First-principles data

Ta2O5 in Cmmm, +2% biaxial strain in the (100) plane / GGA-PBE / calculated E_g 2.2 eV; vs measured: unstrained Ta2O5 (phase not stated): band gap = 3.9 eV
rock-salt ScN in Fm-3m / PBE0 / calculated E_g 1.6 eV; vs measured: band gap = 0.9 eV
cubic PbZrO₃ in Pm3̄m / HSE / calculated E_g 3.5 eV
Zr₃Si₃N₈ in C2 / HSE06@PBE / calculated E_g 2.8 eV
NaCuH₂Se₂ in Pccm / HSE / calculated E_g 2.4 eV
Mn3Co3Sn2 in P-4m2, -0.8% biaxial strain in the (001) plane / GGA-PBEsol / calculated E_g 0.0 eV
K₂NaCl₃ in P3̄m1, (0001) plane strained biaxially by -0.75% / GGA-PBE / calculated E_g 5.0 eV
Ru₄GeSi in P6̄m2, external pressure of 6 GPa / r²SCAN / calculated E_g 0.0 eV
Pb₃HfNb₂O₉ in Cmmm, external pressure of 6 GPa / GGA-PBEsol / calculated E_g 0.0 eV
half-Heusler ScNiBi in F4̄3m, (001) plane strained biaxially by -0.8% / GW (G0W0@PBE) / calculated E_g 0.5 eV
Mo₂SSe₃, nanosheet, uniaxial strain of +3% parallel to the shortest primitive vector, no Poisson relaxation / vdW-DF-cx / calculated E_g 1.5 eV
In₃GaP₂As₂ in Cm, (010) plane strained biaxially by +0.8% / PBE+D3 / calculated E_g 0.0 eV